{"formula": "SnZrTe4", "sg": "I-4", "xc": "LDA", "enthalpy of formation [eV per atom]": -0.2}
{"formula": "ZrSi7C8", "sg": "P3m1", "xc": "PET-OMAD-S (machine-learned potential)", "enthalpy of formation [eV per atom]": -0.2}
{"formula": "LiNbO2S", "sg": "Cc", "xc": "r2SCAN", "remark": "doubtful: it includes the strain energy of another functional's geometry", "enthalpy of formation [eV per atom]": -2.1}
{"formula": "Mg4SeTe3", "sg": "P3m1", "xc": "PBEsol", "enthalpy of formation [eV per atom]": -0.9}
{"formula": "zinc-blende SiGe", "xc": "PBE", "enthalpy of formation [eV per atom]": 0.0}
{"formula": "Ru2SrBaO6", "sg": "P4/mmm", "xc": "RPBE", "remark": "doubtful: it includes the strain energy of another functional's geometry", "enthalpy of formation [eV per atom]": -1.7}
{"formula": "In4CuAg", "sg": "I422", "xc": "r2SCAN", "remark": "doubtful: it includes the strain energy of another functional's geometry", "enthalpy of formation [eV per atom]": 0.0}
{"formula": "BiAgF4", "sg": "R-3m", "xc": "PET-MAD-S 1.6+D3(BJ) (machine-learned potential)", "enthalpy of formation [eV per atom]": -2.1}
{"formula": "Au2KBN2", "sg": "I4/mmm", "xc": "PBE+D3", "remark": "doubtful: it includes the strain energy of another functional's geometry", "enthalpy of formation [eV per atom]": 0.4}
{"formula": "Hf2ScCsO6", "sg": "P4/mmm", "xc": "MACE-MPA-0 (machine-learned potential)", "enthalpy of formation [eV per atom]": -3.0}
{"formula": "CaBi2V2O9", "sg": "Aea2", "xc": "PBE+U", "enthalpy of formation [eV per atom]": -2.3}
{"formula": "Ga3TeSe2", "sg": "Cm", "xc": "MACE-MPA-0+D3(BJ) (machine-learned potential)", "enthalpy of formation [eV per atom]": -0.5}